Within scalar-relativistic r²SCAN, the I + Au system (two neutral atoms in free space) (lowest-lying state found, measured from the free-atom dissociation limit) (remark: not checked against measurements) is found to have an interaction energy (1.5 Å apart) of 35.65 eV, an interaction energy (1.6 Å apart) of 21.91 eV, an interaction energy (1.8 Å apart) of 6.929 eV, an interaction energy (2 Å apart) of 0.550 eV, an interaction energy (2.2 Å apart) of -1.942 eV and an interaction energy (2.4 Å apart) of -2.673 eV. Within scalar-relativistic Hartree-Fock, the He + Ag system (two neutral atoms in free space) (lowest-lying state found, measured from the free-atom dissociation limit) (remark: not checked against measurements) is found to have an interaction energy (0.3 Å apart) of 830.6 eV, an interaction energy (0.35 Å apart) of 574.0 eV, an interaction energy (0.4 Å apart) of 403.2 eV, an interaction energy (0.45 Å apart) of 288.6 eV, an interaction energy (0.5 Å apart) of 210.7 eV and an interaction energy (0.6 Å apart) of 119.0 eV. Within scalar-relativistic Hartree-Fock, the N + Pb system (two neutral atoms in free space) (lowest-lying state found, measured from the free-atom dissociation limit) (remark: not checked against measurements; lacks spin-orbit coupling, which matters here) is found to have an interaction energy (1.4 Å apart) of 11.87 eV, an interaction energy (1.5 Å apart) of 7.180 eV, an interaction energy (1.6 Å apart) of 4.282 eV, an interaction energy (1.8 Å apart) of 1.523 eV and an interaction energy (2 Å apart) of 0.345 eV. Within scalar-relativistic Hartree-Fock, the Ga + Sn system (two neutral atoms in free space) (lowest-lying state found, measured from the free-atom dissociation limit) (remark: not checked against measurements) is found to have an interaction energy (0.3 Å apart) of 9498.6 eV, an interaction energy (0.35 Å apart) of 6374.2 eV, an interaction energy (0.4 Å apart) of 4489.9 eV, an interaction energy (0.45 Å apart) of 3197.2 eV, an interaction energy (0.5 Å apart) of 2273.7 eV and an interaction energy (0.6 Å apart) of 1237.5 eV. the Cu + Nb system (two neutral atoms in free space) (lowest-lying state found, measured from the free-atom dissociation limit) was studied in scalar-relativistic CCSD(T) (remark: not checked against measurements), where its interaction energy (0.3 Å apart) equals 7680.9 eV, its interaction energy (0.35 Å apart) equals 5155.0 eV, its interaction energy (0.4 Å apart) equals 3587.8 eV, its interaction energy (0.45 Å apart) equals 2551.9 eV, its interaction energy (0.5 Å apart) equals 1868.5 eV and its interaction energy (0.6 Å apart) equals 1027.6 eV. the Fe + Sn system (two neutral atoms in free space) (lowest-lying state found, measured from the free-atom dissociation limit) was studied in scalar-relativistic LDA (remark: not checked against measurements), where its interaction energy (1.3 Å apart) equals 38.21 eV, its interaction energy (1.4 Å apart) equals 23.85 eV, its interaction energy (1.5 Å apart) equals 14.23 eV, its interaction energy (1.6 Å apart) equals 7.966 eV, its interaction energy (1.8 Å apart) equals 0.897 eV and its interaction energy (2 Å apart) equals -2.108 eV. the Au + Tl system (two neutral atoms in free space) (lowest-lying state found, measured from the free-atom dissociation limit) was studied in scalar-relativistic MP2 (remark: not checked against measurements; lacks spin-orbit coupling, which matters here), where its interaction energy (2 Å apart) equals 1.440 eV, its interaction energy (2.2 Å apart) equals -1.786 eV and its interaction energy (2.4 Å apart) equals -2.939 eV. the K + Ba system (two neutral atoms in free space) (lowest-lying state found, measured from the free-atom dissociation limit) was studied in scalar-relativistic PBE0 (remark: not checked against measurements), where its interaction energy (0.25 Å apart) equals 10773.6 eV, its interaction energy (0.3 Å apart) equals 6976.5 eV, its interaction energy (0.35 Å apart) equals 4709.6 eV, its interaction energy (0.4 Å apart) equals 3317.2 eV, its interaction energy (0.45 Å apart) equals 2421.4 eV and its interaction energy (0.5 Å apart) equals 1807.8 eV. Within scalar-relativistic LDA, the As + In system (two neutral atoms in free space) (lowest-lying state found, measured from the free-atom dissociation limit) (remark: not checked against measurements) is found to have an interaction energy (1.3 Å apart) of 42.60 eV, an interaction energy (1.4 Å apart) of 26.72 eV, an interaction energy (1.5 Å apart) of 16.42 eV, an interaction energy (1.6 Å apart) of 9.647 eV, an interaction energy (1.8 Å apart) of 2.266 eV and an interaction energy (2 Å apart) of -0.747 eV. the He + Mg system (two neutral atoms in free space) (lowest-lying state found, measured from the free-atom dissociation limit) was studied in scalar-relativistic ωB97M-V (remark: not checked against measurements), where its interaction energy (0.25 Å apart) equals 395.7 eV, its interaction energy (0.3 Å apart) equals 273.4 eV, its interaction energy (0.35 Å apart) equals 200.3 eV, its interaction energy (0.4 Å apart) equals 154.1 eV, its interaction energy (0.45 Å apart) equals 122.3 eV and its interaction energy (0.5 Å apart) equals 98.43 eV. the K + Mn system (two neutral atoms in free space) (lowest-lying state found, measured from the free-atom dissociation limit) was studied in scalar-relativistic Hartree-Fock (remark: not checked against measurements), where its interaction energy (1.1 Å apart) equals 56.58 eV, its interaction energy (1.2 Å apart) equals 40.58 eV, its interaction energy (1.3 Å apart) equals 29.31 eV, its interaction energy (1.4 Å apart) equals 21.61 eV, its interaction energy (1.5 Å apart) equals 16.26 eV and its interaction energy (1.6 Å apart) equals 12.52 eV. Within scalar-relativistic CCSD(T), the Be + Na system (two neutral atoms in free space) (lowest-lying state found, measured from the free-atom dissociation limit) (remark: not checked against measurements) is found to have an interaction energy (0.05 Å apart) of 9151.2 eV, an interaction energy (0.07 Å apart) of 5875.2 eV, an interaction energy (0.1 Å apart) of 3534.2 eV, an interaction energy (0.125 Å apart) of 2495.4 eV, an interaction energy (0.15 Å apart) of 1837.4 eV and an interaction energy (0.2 Å apart) of 1089.0 eV. an isolated pair of neutral Te and W atoms (lowest electronic state found, relative to the separate atoms) was studied in scalar-relativistic r²SCAN (remark: not checked against measurements; lacks spin-orbit coupling, which matters here), where its interaction energy (1.8 Å apart) equals 7.503 eV, its interaction energy (2 Å apart) equals 0.637 eV, its interaction energy (2.2 Å apart) equals -2.240 eV and its interaction energy (2.4 Å apart) equals -3.142 eV. Within scalar-relativistic ωB97M-V, an isolated pair of neutral Li and Tl atoms (lowest electronic state found, relative to the separate atoms) (remark: not checked against measurements; lacks spin-orbit coupling, which matters here) is found to have an interaction energy (2.2 Å apart) of -0.081 eV and an interaction energy (2.4 Å apart) of -0.540 eV. an isolated pair of neutral Ni and In atoms (lowest electronic state found, relative to the separate atoms) was studied in scalar-relativistic CCSD(T) (remark: not checked against measurements), where its interaction energy (1.4 Å apart) equals 24.32 eV, its interaction energy (1.5 Å apart) equals 14.85 eV, its interaction energy (1.6 Å apart) equals 8.785 eV, its interaction energy (1.8 Å apart) equals 2.415 eV, its interaction energy (2 Å apart) equals -0.222 eV and its interaction energy (2.2 Å apart) equals -1.475 eV. the N + Ru system (two neutral atoms in free space) (lowest-lying state found, measured from the free-atom dissociation limit) was studied in scalar-relativistic ωB97M-V (remark: not checked against measurements), where its interaction energy (1 Å apart) equals 26.81 eV, its interaction energy (1.1 Å apart) equals 11.71 eV, its interaction energy (1.2 Å apart) equals 3.182 eV, its interaction energy (1.3 Å apart) equals -1.482 eV and its interaction energy (1.4 Å apart) equals -3.772 eV. Within scalar-relativistic Hartree-Fock, the He + B system (two neutral atoms in free space) (lowest-lying state found, measured from the free-atom dissociation limit) (remark: not checked against measurements) is found to have an interaction energy (2 Å apart) of 0.346 eV, an interaction energy (2.2 Å apart) of 0.192 eV, an interaction energy (2.4 Å apart) of 0.104 eV and an interaction energy (2.6 Å apart) of 0.056 eV. an isolated pair of neutral Na atoms (lowest electronic state found, relative to the separate atoms) was studied in scalar-relativistic r²SCAN (remark: not checked against measurements), where its interaction energy (1.4 Å apart) equals 5.830 eV, its interaction energy (1.5 Å apart) equals 3.995 eV, its interaction energy (1.6 Å apart) equals 2.799 eV, its interaction energy (1.8 Å apart) equals 1.407 eV, its interaction energy (2 Å apart) equals 0.635 eV and its interaction energy (2.2 Å apart) equals 0.145 eV. the Ag + I system (two neutral atoms in free space) (lowest-lying state found, measured from the free-atom dissociation limit) was studied in scalar-relativistic Hartree-Fock (remark: not checked against measurements), where its interaction energy (2.4 Å apart) equals -1.459 eV. the Mg + Mo system (two neutral atoms in free space) (lowest-lying state found, measured from the free-atom dissociation limit) was studied in scalar-relativistic r²SCAN (remark: not checked against measurements), where its interaction energy (1.8 Å apart) equals 5.089 eV, its interaction energy (2 Å apart) equals 2.659 eV, its interaction energy (2.2 Å apart) equals 1.023 eV, its interaction energy (2.4 Å apart) equals 0.129 eV, its interaction energy (2.6 Å apart) equals -0.307 eV and its interaction energy (2.8 Å apart) equals -0.478 eV. the Se + Rh system (two neutral atoms in free space) (lowest-lying state found, measured from the free-atom dissociation limit) was studied in scalar-relativistic MP2 (remark: not checked against measurements; far from CCSD(T), as second order isn't enough), where its interaction energy (1.5 Å apart) equals 10.92 eV. Within scalar-relativistic ωB97M-V, an isolated pair of neutral Cu and Ga atoms (lowest electronic state found, relative to the separate atoms) (remark: not checked against measurements) is found to have an interaction energy (0.6 Å apart) of 771.9 eV, an interaction energy (0.7 Å apart) of 452.6 eV, an interaction energy (0.8 Å apart) of 268.9 eV, an interaction energy (0.9 Å apart) of 163.6 eV, an interaction energy (1 Å apart) of 98.63 eV and an interaction energy (1.1 Å apart) of 59.53 eV. the He + As system (two neutral atoms in free space) (lowest-lying state found, measured from the free-atom dissociation limit) was studied in scalar-relativistic Hartree-Fock (remark: not checked against measurements), where its interaction energy (0.7 Å apart) equals 58.47 eV, its interaction energy (0.8 Å apart) equals 35.75 eV, its interaction energy (0.9 Å apart) equals 22.37 eV, its interaction energy (1 Å apart) equals 14.48 eV, its interaction energy (1.1 Å apart) equals 9.791 eV and its interaction energy (1.2 Å apart) equals 6.992 eV. the Ca + Sb system (two neutral atoms in free space) (lowest-lying state found, measured from the free-atom dissociation limit) was studied in scalar-relativistic ωB97M-V (remark: not checked against measurements), where its interaction energy (2 Å apart) equals 3.856 eV, its interaction energy (2.2 Å apart) equals 1.413 eV, its interaction energy (2.4 Å apart) equals 0.082 eV and its interaction energy (2.6 Å apart) equals -0.593 eV. Within scalar-relativistic Hartree-Fock, the B + Mo system (two neutral atoms in free space) (lowest-lying state found, measured from the free-atom dissociation limit) (remark: not checked against measurements) is found to have an interaction energy (0.4 Å apart) of 870.5 eV, an interaction energy (0.45 Å apart) of 629.8 eV, an interaction energy (0.5 Å apart) of 467.4 eV, an interaction energy (0.6 Å apart) of 272.6 eV, an interaction energy (0.7 Å apart) of 164.1 eV and an interaction energy (0.8 Å apart) of 98.91 eV. Within scalar-relativistic ωB97M-V, the W + Os system (two neutral atoms in free space) (lowest-lying state found, measured from the free-atom dissociation limit) (remark: not checked against measurements; lacks spin-orbit coupling, which matters here) is found to have an interaction energy (1.1 Å apart) of 164.4 eV, an interaction energy (1.2 Å apart) of 97.62 eV, an interaction energy (1.3 Å apart) of 56.92 eV, an interaction energy (1.4 Å apart) of 31.83 eV, an interaction energy (1.5 Å apart) of 16.51 eV and an interaction energy (1.6 Å apart) of 7.350 eV. the B + Se system (two neutral atoms in free space) (lowest-lying state found, measured from the free-atom dissociation limit) was studied in scalar-relativistic PBE0 (remark: not checked against measurements), where its interaction energy (1.4 Å apart) equals -1.574 eV and its interaction energy (1.5 Å apart) equals -3.630 eV. the Zr + Pb system (two neutral atoms in free space) (lowest-lying state found, measured from the free-atom dissociation limit) was studied in scalar-relativistic CCSD(T) (remark: not checked against measurements; lacks spin-orbit coupling, which matters here), where its interaction energy (2 Å apart) equals 4.140 eV, its interaction energy (2.2 Å apart) equals 0.316 eV and its interaction energy (2.4 Å apart) equals -1.060 eV. an isolated pair of neutral Si and Ir atoms (lowest electronic state found, relative to the separate atoms) was studied in scalar-relativistic LDA (remark: not checked against measurements; lacks spin-orbit coupling, which matters here), where its interaction energy (1.5 Å apart) equals 4.106 eV, its interaction energy (1.6 Å apart) equals -0.555 eV, its interaction energy (1.8 Å apart) equals -5.211 eV and its interaction energy (2 Å apart) equals -6.701 eV. an isolated pair of neutral Sr and Hg atoms (lowest electronic state found, relative to the separate atoms) was studied in scalar-relativistic PBE0 (remark: not checked against measurements), where its interaction energy (0.35 Å apart) equals 10305.0 eV, its interaction energy (0.4 Å apart) equals 7107.4 eV, its interaction energy (0.45 Å apart) equals 4994.0 eV, its interaction energy (0.5 Å apart) equals 3551.5 eV, its interaction energy (0.6 Å apart) equals 1928.0 eV and its interaction energy (0.7 Å apart) equals 1129.8 eV. the He + Li system (two neutral atoms in free space) (lowest-lying state found, measured from the free-atom dissociation limit) was studied in scalar-relativistic LDA (remark: not checked against measurements), where its interaction energy (0.25 Å apart) equals 136.7 eV, its interaction energy (0.3 Å apart) equals 100.6 eV, its interaction energy (0.35 Å apart) equals 76.34 eV, its interaction energy (0.4 Å apart) equals 58.93 eV, its interaction energy (0.45 Å apart) equals 45.89 eV and its interaction energy (0.5 Å apart) equals 35.89 eV. the Cs + Re system (two neutral atoms in free space) (lowest-lying state found, measured from the free-atom dissociation limit) was studied in scalar-relativistic MP2 (remark: not checked against measurements; lacks spin-orbit coupling, which matters here), where its interaction energy (2.4 Å apart) equals 1.454 eV and its interaction energy (2.6 Å apart) equals 1.040 eV.